First-principles data

- θ-Al2O3 (space group C2/m), vacancy of O next to interstitial H, charge 0, spin 1/2, on the O site with 3 Al at a mean 1.79 Å, about Cs symmetry, nucleus: O with 4 Al at 1.80 to 2.01 Å, 3.43 Å from the atom with the most spin, mean of 2 alike: PBEsol on HSE06 geometries (remark: this charge is never the stable one) isotropic ¹⁷O hyperfine coupling a -13.0 MHz, axial ¹⁷O hyperfine coupling b (A∥ = a + 2b) -2.11 MHz, quadrupole coupling eQVzz/h of ¹⁷O -1.06 MHz, net spin on the atom (in its Voronoi cell) 0.014 electrons